DFT (r2SCAN) gives a Zn atom (neighbours O at 1.97, 1.98, 1.98 and 2.01 Å; nearest metal Zn at 2.90 Å; 3.42 Å from the defect) at interstitial H (charge +1; as a hydroxyl; nearest metals Zn at 2.3 Å, In at 2.5 Å, In at 2.6 Å, In at 2.8 Å and In at 2.9 Å) in amorphous ternary oxide containing indium and zinc in a mole ratio of 1 to 2 (remark: such values missed their lab check; a learned potential made the glass) an electric quadrupole interaction constant C_Q(⁶⁷Zn) of 8.5 MHz and an electric field gradient asymmetry parameter of 0.69. HSE06 on r2SCAN geometries predicts that a Zn atom (bonded to 5 O; to 4 O without the defect; 2.41 Å from the defect) at interstitial H (charge +1; as a hydroxyl; nearest metals Zn at 2.4 Å, Zn at 2.4 Å, Zn at 2.5 Å, Zn at 2.8 Å and Zn at 2.8 Å) in amorphous In-Zn oxide (In:Zn = 1:5) (remark: such values missed their lab check; a learned potential made the glass) has an electric quadrupole interaction constant C_Q(⁶⁷Zn) of -12.5 MHz.